- Ag₂ZnCl₄ (I4̄), Au substituting for Zn (Au(Zn)), 1-in-5 replacement: DFT-PBEsol net magnetic moment of the simulation cell (spin only) 0.996 μ_B, largest atomic spin magnetic moment 0.203 μ_B
- Ag₂FeGeSe₄ (Pm), Sb substituting for Ge (Sb(Ge)), 1-in-4 replacement: DFT (LDA) (remark: doubtful) net magnetic moment of the simulation cell (spin only) 0.302 μ_B, largest atomic spin magnetic moment 3.321 μ_B
- H₆PNO₄ (I4̄2d), Si substituting for N (Si(N)), 1-in-4 replacement: PBEsol+D3(BJ) net magnetic moment of the simulation cell (spin only) 1 μ_B, largest atomic spin magnetic moment 0.231 μ_B
- rutile GeO2 (P42/mnm), Ru substituting for Ge, 1 in 8: DFT-PBEsol net magnetic moment of the simulation cell (spin only) 2 μ_B
- ordered In₀.₂₅Al₀.₇₅Te (P6₃mc), Bi substituting for Te (Bi(Te)) (site 1 of 4), 1-in-24 replacement: r²SCAN+D3(BJ) (remark: doubtful: the moment doesn't fit the electron count, so bands are partly filled on this k-mesh) net magnetic moment of the simulation cell (spin only) 0.556 μ_B, largest atomic spin magnetic moment 0.085 μ_B
- In3GaSb4 (P-4m2), Ge substituting for Ga, 1 in 4: DFT-PBEsol (remark: doubtful) net magnetic moment of the simulation cell (spin only) 0.243 μ_B, largest atomic spin magnetic moment 0.031 μ_B
- ZnSiO₃ (Ibam), Ga substituting for Si (Ga(Si)), 1-in-12 replacement: optB86b-vdW net magnetic moment of the simulation cell (spin only) 0.926 μ_B, largest atomic spin magnetic moment 0.191 μ_B
- NiWO₄ (P2/c), Sb substituting for W (Sb(W)), 12.5% Sb doping: DFT (r2SCAN) (remark: not the ground state) net magnetic moment of the simulation cell (spin only) 17 μ_B, largest atomic spin magnetic moment 1.749 μ_B
- BaSrGeSe₄ (P2₁/m), As substituting for Se (As(Se)) (site 2 of 3), 1-in-16 replacement: vdW-DF-C09 net magnetic moment of the simulation cell (spin only) 0.986 μ_B, largest atomic spin magnetic moment 0.627 μ_B
- Ag₃VS₃Se (R3m), neutral native vanadium interstitial, supercell of 32 atoms: DFT-PBEsol net magnetic moment of the simulation cell (spin only) 5 μ_B, largest atomic spin magnetic moment 2.352 μ_B
- GdCuO₂ (P6₃/mmc), Sc substituting for Gd (Sc(Gd)), 1-in-8 replacement: DFT (r2SCAN) net magnetic moment of the simulation cell (spin only) 49 μ_B, largest atomic spin magnetic moment 6.911 μ_B
- CdFe₂O₄ (I4₁/amd), neutral O vacancy defect (v(O)), supercell of 28 atoms: CAM-B3LYP net magnetic moment of the simulation cell (spin only) 0.000 μ_B, largest atomic spin magnetic moment 4.188 μ_B
- GeSiN₂O (Pc), F substituting for O (F(O)) (next to 1 Ge and 1 Si), 1-in-8 replacement: DFT (r2SCAN) net magnetic moment of the simulation cell (spin only) 1 μ_B, largest atomic spin magnetic moment 0.182 μ_B
- PbTi₃O₇ (P2₁/m), Au substituting for Pb (Au(Pb)), 1-in-4 replacement: DFT (r2SCAN) net magnetic moment of the simulation cell (spin only) 1 μ_B, largest atomic spin magnetic moment 0.514 μ_B
- LiNbO3-type ZnSnO3 (R3c), Mo substituting for Sn, 1 in 8: DFT-PBEsol net magnetic moment of the simulation cell (spin only) 1.927 μ_B
- CuSiO3 (Pmma), Sn substituting for Si, 25% Sn: rSCAN (remark: not the ground state) net magnetic moment of the simulation cell (spin only) 4 μ_B, largest atomic spin magnetic moment 0.683 μ_B